Computed values

The initial uptake of tricarbonyl(cycloheptatriene)molybdenum after the inhibitor (dimethylamino)trimethylsilane (100 Pa; a layer with a one-molecule gap in each cell wherever it stays) on bare TiN(100) vs. amorphous Al2O3 (7.2 OH nm⁻²) (10 Pa precursor partial pressure) was studied in transition-state theory on optB88-vdW//r²SCAN+rVV10 (no better than guessing on published processes) (remark: r2SCAN+rVV10 missed its lab check on sticking probabilities; first steps on ideal surfaces, not a film's selectivity; one patch of a glass that a learned potential made; the slab has a lower form; this approach missed its lab check on selectivity), where its log₁₀ of the uptake selectivity ratio, TiN(100) over Al2O3, at 150 °C equals 12.4.